First-principles data

Q: What does r²SCAN give for Al-site Co at the commensurate NiAl(110)/TaN(0001) heterointerface, with TaN in the WC structure type and Ta-terminated (one solute atom per 1.51 nm², with TaN strained 1.5% and -0.6% to fit a 13:20 surface-cell match at 16.1° rotation) (remark: not checked against measurements; an idealized interface, with no sites tried inside the TaN; the host has moments that may be an artifact; its electronic state is unsure; the conductor would break within itself first)?
A: The free surface segregation energy, bulk NiAl substitutional site → NiAl fracture surface (negative when surface-bound) is 0.00 eV.